Task: estimate the rev-vdW-DF2 result for Co6 adsorbed on NH2-terminated α-cristobalite SiO2(101) with 4.9 groups per nm² (minimum-energy configuration found, non-reacted with the surface) (remark: the same calculation in r2SCAN+rVV10 missed its lab check; may include a change of the surface itself; a cluster changed between flat and heaped in this method; the surface is metastable, as it has a lower form; the flat form isn't level).
Answer: E_b/n relative to isolated adatoms (positive = attractive) 1.25 eV, energy required to detach a single atom from the cluster onto the bare surface as an isolated adatom 2.53 eV, E_form per atom (vs. bulk metal) 2.09 eV, mean adsorption energy per atom relative to free atoms (positive = exothermic) 3.08 eV and fragmentation energy, N → 3 + 3 atoms, both fragments adsorbed 3.88 eV